Within r²SCAN+U, Na3FeF6 (P21/c) is found to have a calculated direct band gap of 4.04 eV.